Calculated properties

ordered Hf<sub>0.5</sub>Zr<sub>0.5</sub>O<sub>2</sub> in No. 7, pair made of Hf-site Si and a vacant O site, on the O site with 2 Hf + 1 Zr neighbours at a mean 2.11 Å, net spin 0 μB at charge +2 and 1 μB at charge +1 by HSE (remark: one charge is never the lowest (negative U)) -> transition level ε(2+/1+) measured from the VBM 4.21 eV, transition level ε(2+/1+) measured down from the CBM 1.41 eV
amorphous In-Ga-Zn-O (In:Ga:Zn = 4:1:1), O atom (bonded to 3 In; 3.03 Å from the defect) at an O vacancy (charge +2; the missing O was bonded to 3 In and 1 Ga; nearest metals Ga at 2.3 Å, In at 2.6 Å, In at 2.6 Å, In at 2.6 Å and Zn at 2.7 Å) by HSE06 on r²SCAN geometries (remark: such values missed their lab check; a learned potential made the glass) -> ¹⁷O C_Q 5.25 MHz
CH<sub>3</sub>OH* → CH<sub>2</sub>OH* + H* on Ir(211) precovered with 9.1 CO/nm², 1.09 nm² cell by harmonic transition-state theory on rev-vdW-DF2 (remark: this method missed its lab check on clean surfaces' barriers; the layer rearranges into a higher form than its reference, and a lower one may exist) -> base-10 logarithm of the per-site reverse rate constant in s⁻¹ at 300 °C and unit coverages 7.9
C in No. 227, substitutional Tc, charge 0, spin 1/2, about D2d symmetry, nucleus: C with 4 C at 1.52 to 1.55 Å, 3.92 Å from the atom with the most spin, mean of 4 alike by HSE -> ¹³C isotropic hyperfine parameter a<sub>iso</sub> 3.60 MHz, ¹³C anisotropic hyperfine parameter b (A∥ = a + 2b) 0.72 MHz, spin-up minus spin-down electron count in the atom's Voronoi cell 0.004 electrons, site-projected net spin of s character (PAW sphere) 0.001 electrons, N<sub>p</sub>↑ − N<sub>p</sub>↓ in the atom's PAW sphere 0.002 electrons
amorphous Ga2O3, O atom (bonded to 3 Ga at 1.85 to 2.02 Å), defect-free, quenched sample 5 by r²SCAN (remark: such values missed their lab check; a learned potential made the glass) -> ¹⁷O C_Q 6.05 MHz, EFG asymmetry parameter η 0.27
amorphous In-Ga-Zn-O (In:Ga:Zn = 2:3:1), Ga atom (bonded to 4 O; 3.20 Å from the defect) at interstitial H (charge -1; as a hydroxyl; nearest metals Zn at 2.3 Å, Ga at 2.5 Å, In at 2.7 Å, In at 3.0 Å and Ga at 3.1 Å) by r²SCAN (remark: not checked against measurements; a learned potential made the glass; it may ionize in a larger cell; metals trap two of the electrons, and in HSE06 such forms are almost never as stable as charge +1; includes a lasting rearrangement of the glass; without the cell's charged background, about 0.2 eV higher per unit of positive charge; with the core hole its sign may differ) -> Ga 1s binding energy shift in the initial-state approximation, relative to the Ga mean in the pristine film -0.54 eV, initial-state contribution to the Ga 1s binding energy shift, referenced to the same atom with no defect present 0.05 eV
amorphous SiO<sub>2</sub> with a surface F coverage of 4.1 nm⁻², etch step (*O)3SiF + ClF3(g) → (*O)2SiF2 + *OClF2 (ClF3 breaking the Si-O back bond), at the Si that starts bonded to F at 1.56, O at 1.61, O at 1.62 and O at 1.64 Å, whose 1.64 Å bond breaks, 1.45 nm² cell by r²SCAN+rVV10 (remark: one patch of a glass that a learned potential made; one site of one small amorphous model; the surface is metastable, as it has a lower form; charges from the smooth valence density) -> atoms-in-molecules charge on the reacting oxygen atom in the transition structure -1.37 e, atoms-in-molecules charge on the reacting silicon atom in the transition structure 3.28 e, atoms-in-molecules charge on the reacting chlorine atom in the transition structure 1.25 e, atoms-in-molecules charge on the reacting fluorine atom in the transition structure -0.74 e
adsorbed SiF<sub>4</sub> on Pt(111) by rev-vdW-DF2 -> ΔZPE_ads 0.02 eV, Bader charge on the adsorbate (net) -0.04 e, work function change upon adsorption at one adsorbate per 1.29 nm² -0.06 eV, ω<sub>max</sub> of the adsorbate (harmonic) 983 cm⁻¹
the reaction HfHNF* → HfHF* + N* on Hf/N-terminated HfN(100) by harmonic transition-state theory on optB88-vdW//rev-vdW-DF2 (remark: the same calculation in rev-vdW-DF2 missed its lab check on barriers) -> base-10 logarithm of the forward reaction rate constant in s⁻¹ at 200 °C -19.4, base-10 logarithm of the forward reaction rate constant in s⁻¹ at 300 °C -13.8, base-10 logarithm of the forward reaction rate constant in s⁻¹ at 400 °C -9.8, base-10 logarithm of the per-site reverse rate constant in s⁻¹ at 300 °C and unit coverages 7.4
hydroxylated monoclinic HfO<sub>2</sub>(-111) with terminal and bridging OH densities of 2.3 and 2.3 nm⁻² respectively, band of the O-H stretch of hydrogen-bonded OH bonded to two Hf (2 modes per cell) at the reacting site before the step O-H* + SiH3(NSi2H6) → O-SiH3* + disilazane, 1.3 nm² cell by GGA-PBEsol (remark: such values missed their lab check in r2SCAN+rVV10) -> intensity-weighted band centre (harmonic) 2684 cm⁻¹
an extra N atom in amorphous Ti35Si22N43, in one cell, at the most stable site, with nearby atoms Si 1.73, Ti 2.03, Ti 2.06, Ti 2.28, Ti 2.31 Å away, without zero-point energy by r²SCAN (remark: not checked against measurements; a learned potential made the glass) -> dissolution energy per atom from gaseous N<sub>2</sub> at the most stable site -2.53 eV
amorphous Si3N4 with 4.3 NH2 and 4.3 NH per nm², etch step (*N)SiF3 + HF(g) + H2O(g) → *NH + H2O(g) + SiF4(g) (HF breaking the last Si-N back bond, with H2O as the proton's relay; once the site has reacted with 2 HF), at the Si that starts bonded to F at 1.58, F at 1.58, F at 1.58 and N at 1.67 Å, whose 1.67 Å bond breaks, 1.16 nm² cell by transition-state theory on RPBE//r²SCAN+rVV10 (remark: r2SCAN+rVV10 missed its lab check on barriers; a proton is already shared or passed in the adsorbed state; its edge-sharing tetrahedra may be unusually reactive; one patch of a glass that a learned potential made; one site of one small amorphous model; the surface is metastable, as it has a lower form) -> common logarithm of the rate coefficient in s⁻¹ for crossing the barrier from the adsorbed state at 25 °C -16.8, common logarithm of the rate coefficient in s⁻¹ for crossing the barrier from the adsorbed state at 250 °C -4.7, common logarithm of the rate coefficient in s⁻¹ for crossing the barrier from the adsorbed state at 600 °C 1.8
amorphous gallium-zinc oxide (5:1 Ga:Zn), O atom (bonded to 3 Ga at 1.90 to 1.98 Å), defect-free, quenched sample 6 by r²SCAN (remark: such values missed their lab check; a learned potential made the glass) -> ¹⁷O C_Q 3.37 MHz, EFG asymmetry parameter η 0.55
H* on Al-terminated RuAl(100) pre-covered with 9.3 Al nm⁻², 1.07 nm² cell by rev-vdW-DF2 (remark: this method missed its lab check on clean surfaces; the clean surface was searched harder than the layer) -> adsorption energy relative to that on the clean surface (positive = destabilized) 0.11 eV
amorphous In-Ga-Zn-O (In:Ga:Zn = 3:2:1), In atom (bonded to 6 O; 3.54 Å from the defect) at an O vacancy holding one H (charge -1; as H on metal; the missing O was bonded to 1 In, 1 Ga and 2 Zn; nearest metals Ga at 1.8 Å, Zn at 1.8 Å, In at 2.4 Å, Zn at 2.4 Å and Ga at 2.6 Å) by r²SCAN (remark: not checked against measurements; a learned potential made the glass; it may ionize in a larger cell; metals trap two of the electrons, and in HSE06 such forms are almost never as stable as charge +1; without the cell's charged background, about 0.2 eV higher per unit of positive charge; with the core hole its sign may differ) -> In 1s binding energy shift in the initial-state approximation, relative to the In mean in the pristine film -0.12 eV, initial-state contribution to the In 1s binding energy shift, referenced to the same atom with no defect present -0.12 eV
reaction Ni(CO)<sub>4</sub>* → Ni(CO)<sub>3</sub>* + CO* on Al/Ni-terminated NiAl(110) precovered with 10.7 H per nm², 0.94 nm² cell by harmonic transition-state theory on optB88-vdW//rev-vdW-DF2 (remark: the same calculation in rev-vdW-DF2 missed its lab check on clean surfaces' barriers; the saddle has no imaginary mode on a rigid slab; the layer rearranges into a higher form than its reference, and a lower one may exist; any barrier to entering the layer is left out; may be too fast, as any rise to the separated fragments isn't counted) -> log10 of the reactive sticking coefficient at 300 °C, neglecting site blocking by the layer -2.4
4H-SiC in No. 186, pair made of C-site P and a vacant C site, on the hexagonal site of C and the hexagonal site of C, net spin 1 μB at charge 0 and 0 μB at charge -1 by r²SCAN + one-dimensional multiphonon theory with HSE06 coupling (remark: one charge is never the lowest (negative U); the carrier changes its orbital on the way; from an extrapolated curve; other routes probably dominate; such values missed their lab check badly, and real capture can be far faster) -> direct MPE hole capture cross section at room temperature (initial charge -1) 2.5e-19 cm²
wurtzite AlN in No. 186, pair made of Al-site Ga and Al-site Zr, charge 0, spin 1/2, about Cs symmetry, nucleus: Al with 4 N at 1.85 to 1.90 Å, 3.25 Å from the atom with the most spin, mean of 2 alike by PBEsol on HSE06 geometries -> quadrupole coupling constant C<sub>Q</sub>(²⁷Al) 2.22 MHz, spin-up minus spin-down electron count in the atom's Voronoi cell 0.011 electrons
α-Al<sub>2</sub>O<sub>3</sub>, Co interstitial, charge 0, spin 1/2, about C1 symmetry, nucleus: O with 4 Al at 1.89 to 2.00 Å and 1 Co at 2.24 Å, 2.24 Å from the atom with the most spin by HSE (remark: this charge is never the stable one) -> oxygen-17 hyperfine interaction tensor eigenvalue closest to zero -27.2 MHz, oxygen-17 hyperfine interaction tensor eigenvalue with the middle absolute value -27.8 MHz, principal component of A(¹⁷O) with the largest absolute value -40.7 MHz, core-polarisation term of the isotropic ¹⁷O HFCC 2.10 MHz
an N dangling bond (backed by two Si) with added F near the interface of Si3N4 on Si(001), 4.1 Å into the amorphous Si3N4 from interface 2 by HSE (remark: one site in one model) -> net spin magnetic moment in charge state 0 0.00 Bohr magnetons, shortest bond distance from the F atom, to a neighbouring N, charge state 0 1.413 Å, IAO partial charge on F (charge state 0) -0.21 e
SiH<sub>2</sub>F<sub>2</sub>* → SiHF<sub>2</sub>* + H* on Rh(211) by harmonic transition-state theory on rev-vdW-DF2 (remark: this method missed its lab check on barriers; it probably has a faster way to split; no saddle, as the path falls straight to the products; a reactant or product has no intact minimum; further bonds break past the saddle) -> base-10 logarithm of the per-site reverse rate constant in s⁻¹ at 300 °C and unit coverages 13.1
a 5-atom Sb cluster on bare cubic TaN(100), distorted, lowest form found, unreacted with the surface by r²SCAN+rVV10 (remark: this method missed its lab check; a larger cell may hold a lower, longer shape; the slab's magnetism may be an artefact; a soft, vacancy-free slab, unlike the real crystal) -> average adatom–adatom binding energy per atom of the cluster, isolated-adatom reference (positive = attractive) 0.33 eV, energy to remove one atom from the cluster as an isolated adatom 0.12 eV
an extra N atom in amorphous TiN, in one cell, at the highest saddle of the easiest endless path, with nearby atoms N 1.72, Ti 1.92, Ti 2.04, Ti 2.14 Å away, without zero-point energy by PBEsol on rescaled r²SCAN geometries (remark: not checked against measurements; a most stable site has a host atom moved to another place, and a lower one may have been missed; exchange with the host's own atoms wasn't searched, and may be easier; for H in metallic glasses such barriers are mostly above the measured ones; a learned potential made the glass) -> diffusion barrier 3.08 eV
vacant C site near the interface of SiO<sub>2</sub> on 4H-SiC(11-20), 5.3 Å into the 4H-SiC from interface 1, at a site bonded to 4 Si by HSE (remark: one site in one model; this method missed its lab check) -> +2/+1 trap level above the valence band edge of 4H-SiC 1.53 eV, thermodynamic charge-transition level ε(+2/+1) below the conduction-band minimum of 4H-SiC 1.61 eV, (+2/+1) charge transition level above the VBM of amorphous SiO<sub>2</sub> 3.91 eV, depth of the (+2/+1) defect level below the conduction band edge of amorphous SiO<sub>2</sub> 3.56 eV, +1/0 trap level above the valence band edge of 4H-SiC 1.59 eV, thermodynamic charge-transition level ε(+1/0) below the conduction-band minimum of 4H-SiC 1.54 eV
the reaction chd* → cyclo[CH2CHCHCHCHCH]* + H* on Ru(0001) precovered with 2.9 PF3 per nm², 1.02 nm² cell, chd: 1,3-cyclohexadiene by harmonic transition-state theory on optB88-vdW//rev-vdW-DF2 (remark: the same calculation in rev-vdW-DF2 missed its lab check on clean surfaces' barriers; may be too fast, as any rise to the separated fragments isn't counted) -> base-10 logarithm of the forward reaction rate constant in s⁻¹ at 200 °C 12.7, base-10 logarithm of the forward reaction rate constant in s⁻¹ at 300 °C 12.8, base-10 logarithm of the forward reaction rate constant in s⁻¹ at 400 °C 12.8
gaseous Ni(HCOO)(acac), acac: acetylacetonate by PBE0-D3(BJ)//ωB97X-D3(BJ) (remark: the singlet is spin-contaminated, so the true gap may be twice this; a ground state's spin is unsure) -> singlet–triplet gap (E<sub>S</sub> − E<sub>T</sub>) 5.9 kJ mol⁻¹
W in No. 229, kink in the [1-11]-oriented step on the (110) surface, unreconstructed, from the vicinal (11 7 -2) surface with kinks 7.3 Å apart and terraces 8.7 Å wide, for the W atom with 8 neighbours within 3.28 Å by GGA-PBEsol -> outward relaxation perpendicular to the vicinal surface relative to the bulk-terminated position -0.18 Å, average relative bond-length change Δd/d<sub>bulk</sub> -3.0 %, centre of gravity of the occupied d states referenced to the Fermi energy -2.29 eV
bare monoclinic ZrO2(-111), surface Zr atom (bonded to 6 O, and to O of the adsorbate; 1.4 Å below the adsorbate-free surface's top heavy atom; one of 2 alike) beside reacted dicobalt hexacarbonyl tert-butylacetylene (rearranged), coverage 0.75 per nm² by HSE06 ΔSCF on r²SCAN+rVV10 geometries (remark: its lab check passed, but had no case like this; other products may be lower; less sure for a transition metal in a compound) -> Zr 3d5/2 relative binding energy (substrate line set to zero) 0.11 eV
Ni in No. 225, kink in the A-type step on the (111) surface, unreconstructed, from the vicinal (659) surface with kinks 8.6 Å apart and terraces 8.1 Å wide, for the Ni atom with 11 neighbours within 2.94 Å by GGA-PBEsol -> outward relaxation perpendicular to the vicinal surface relative to the bulk-terminated position 0.03 Å, average relative bond-length change Δd/d<sub>bulk</sub> -0.3 %, centre of gravity of the occupied d states referenced to the Fermi energy -2.02 eV, atomic magnetic moment 0.65 Bohr magnetons
Si-N scission by HF with HCl (aqueous, SiCN modeled as the cluster Si(CH<sub>3</sub>)<sub>2</sub>(NH<sub>2</sub>)-NHSiH<sub>3</sub>), 3 further explicit waters, etchant at 1 mol/L, its parts already together, associative path by ωB97M-V/C-PCM//B3LYP-D4 (remark: this method missed its lab check; ωB97M-V's Si-N barriers are far below those from measured etch rates) -> Δ‡G at 25 °C (greatest increase from the reactants or any preceding local minimum) 37.6 kJ mol⁻¹, per-bond log10 TST rate (rate in s⁻¹) for 1 M preassociated etchant at T = 25 °C 6.2
hydrogen-terminated Si(111) surface with one H atom bonded to each topmost Si, reaction Si-H* + Zr(NMe2)4 → Si-Zr(NMe2)3* + HNMe2 (ligand exchange on a hydrogen-ended surface), 1.15 nm² cell by transition-state theory on HSE06-D3(BJ)//r²SCAN+rVV10 (remark: not checked against measurements; a lower path may exist) -> common logarithm of the rate coefficient in s⁻¹ for reaction from the adsorbed state at T = 100 °C 5.8, common logarithm of the rate coefficient in s⁻¹ for reaction from the adsorbed state at T = 200 °C 7.3, common logarithm of the rate coefficient in s⁻¹ for reaction from the adsorbed state at T = 300 °C 8.3, common logarithm of the rate coefficient in s⁻¹ for reaction from the adsorbed state at T = 400 °C 9.0
amorphous InGaZnO<sub>4</sub> surface model (OH coverage = 6.9 nm⁻²), band of the skeletal bend at OH bonded to Ga and In (mixed with the skeletal bend at C bonded to three C and N; In-O stretch of OH bonded to Ga and In; one mode per cell) at the reacting site before the step O-SiH2(NHtBu)* + H2O → O-SiH2(OH)* + tBuNH2 (earlier: SiH2(NHtBu)2 binds at O-H and loses NHtBu as tBuNH2), 1.2 nm² cell by r²SCAN+rVV10 (remark: such values missed their lab check in r2SCAN+rVV10; one small patch, and a learned potential made the glass; less sure, as it couples to atoms that were held) -> wave number (harmonic) 365 cm⁻¹, harmonic wavenumber after deuteration (H → D) 317 cm⁻¹